crystal	space group	case	method	remark	result
SiH$_{4}$(a) → SiH$_{3}$(a) + H(a) on Si-terminated Mo$_{3}$Si(110) predosed to a coverage of 17.7 O atoms/nm²	-	periodic surface cell of 1.35 square nanometres	r2SCAN+rVV10//rev-vdW-DF2	the same calculation in rev-vdW-DF2 missed its lab check on clean surfaces' barriers; the layer has a lower arrangement that the search missed; the surface itself rearranges; the layer rearranges into a lower form than its reference; may include a further rebuilding of the surface; a reactant or product has no intact minimum	energy of the transition state relative to the gas-phase reactant 1.60 eV; energy of the transition state less that on the clean surface, both relative to the gas 2.89 eV
silicon	-	zinc–chromium defect pair (Zn$_{Si}$–Cr$_{i}$), charge -1, spin 5/2, about C3v symmetry, nucleus: Si with 4 Si at 2.36 Å, 4.59 Å from the atom with the most spin, mean of 3 alike	PBEsol on HSE06 geometries	-	net spin on the atom (in its Voronoi cell) 0.013 electrons
gas-phase reaction Co(Me-amd)2 → Co + CH3NC(CH3)N(CH3)N(CH3)C(CH3)NCH3	-	Me-amd: N,N'-dimethylacetamidinate	PBE0-D3(BJ)	not checked against measurements; a ground state's spin is unsure	reaction entropy at 298 K and 1 bar 110 J/(mol K)
AlClI2 adsorbed on Al-terminated Ni2Al3(10-11)	-	-	detailed balance with unit sticking on rev-vdW-DF2	this method missed its lab check on binding energies	log10 of the desorption rate constant in s⁻¹ (200 °C) -12.4; log10 of the desorption rate constant in s⁻¹ (300 °C) -7.3; log10 of the desorption rate constant in s⁻¹ (400 °C) -3.8
Si$_{3}$H$_{8}$_ads + F_ads → SiH$_{3}$SiH$_{2}$SiH$_{2}$_ads + HF_ads on the Si-terminated tetragonal MoSi$_{2}$(112) surface pre-covered by 14.5 fluorine atoms per square nanometre	-	periodic surface cell of 1.24 square nanometres	RPBE//rev-vdW-DF2	the surface itself rearranges; an adsorbed state may be short-lived; the layer rearranges into a higher form than its reference, and a lower one may exist; the layer has a lower arrangement that the search missed; the barrier may be far too high, as the path may not begin at the reactant's lowest pose; may include a further rebuilding of the surface	reverse activation barrier from the separately adsorbed products 2.06 eV
outward migration of atomic fluorine at the silicon-terminated (021) surface of ZrSi$_{2}$	-	axes c < a < b, weakest-bound atom of a 9.8 F atoms/nm² adlayer (6 per cell), others kept on the surface, from its most stable site 2.58–5.16 Å deep to its most stable site within 2.58 Å below the surface	BEEF-vdW + harmonic transition-state theory on rescaled rev-vdW-DF2 geometries and vibrations	not checked against measurements; a lower minimum on the inner side makes the barrier from there higher; the saddle leads to a state with another adatom moved	log10 of the rate constant in s⁻¹ (200 °C) 6.2; log10 of the rate constant in s⁻¹ (300 °C) 7.4; log10 of the rate constant in s⁻¹ (400 °C) 8.2
ZrN	Fm-3m	free-standing 2.29 nm thick (100) film, 10 atomic layers	RPBE on rescaled r2SCAN geometries	not checked against measurements	excess energy over the bulk crystal (0 K) 0.078 eV/atom; excess energy per nominal surface area (0 K) 1.17 J/m²
In$_{2}$O$_{3}$ with an amorphous structure	-	O atom (of a hydroxyl; neighbours In at 2.17 Å (which has 6 O), In at 2.21 Å (5 O), In at 2.38 Å (6 O); H at 0.971 Å; 0.97 Å from the defect) at interstitial H (charge +1; as a hydroxyl; nearest metals In at 2.7 Å, In at 2.7 Å, In at 2.7 Å, In at 3.2 Å and In at 3.8 Å)	HSE06 ΔSCF on r2SCAN geometries	a learned potential made the glass; the structure isn't a minimum in HSE06; without the cell's charged background, about 0.2 eV higher per unit of positive charge	core-level O 1s binding-energy shift (relative to its element's mean in the defect-free film) 2.08 eV
Au_Ti substitutional defect in amorphous Ru$_{50}$Ti$_{50}$	-	mean value over the sites sampled	RPBE on r2SCAN geometries	not checked against measurements; a learned potential made the glass; only 1 site gave a value; sites were chosen for an easy hop of the host's atom	binding energy to a neighbouring Ti vacancy (positive if they attract) 0.17 eV; barrier to hop into a neighbouring Ti vacancy 0.79 eV
amorphous HfO$_{2}$ film on amorphous In$_{2}$O$_{3}$	-	In atom (bonded to 5 O at 2.08 to 2.19 Å; 2.7 Å from the defect's centre; 3.5 Å into the amorphous In2O3 from the interface) at interstitial H (charge +1; 2.1 Å into the amorphous In2O3 from the interface) in a stack	HSE06 ΔSCF	atoms' shifts narrowly missed their lab check; one small model of the interface	core-level In 3d binding-energy shift (relative to the same atom without the defect) 0.40 eV
relaxed Si$_{0.25}$Ge$_{0.75}$(001) capped with SiO$_{2}$	-	O atom (bonded to 2 Si at 1.61 to 1.68 Å with an angle of 119°; 3.1 Å from the defect's centre; 0.4 Å into the amorphous SiO2 from the interface) at a Ge dangling bond (backed by two Si and one Ge) (charge -1; 0.9 Å into the Si0.25Ge0.75 from the interface) in a stack	HSE06 hybrid DFT	one small model of the interface; the alloy is an ordered stand-in	intrinsic-atomic-orbital (IAO) charge of O (ground state) -0.90 e
amorphous oxide of In and Ga in the atomic ratio 1:5	-	O atom (bonded to 2 In and 2 Ga; 2.94 Å from the defect) at interstitial H (charge -1; as a hydroxyl; nearest metals Ga at 2.3 Å, Ga at 2.7 Å, Ga at 2.7 Å, Ga at 2.7 Å and In at 2.8 Å)	LAK on r2SCAN geometries	such values missed their lab check; a learned potential made the glass; metals trap two of the electrons, and in HSE06 such forms are almost never as stable as charge +1; includes a lasting rearrangement of the glass	quadrupole coupling C_Q of ¹⁷O 1.41 MHz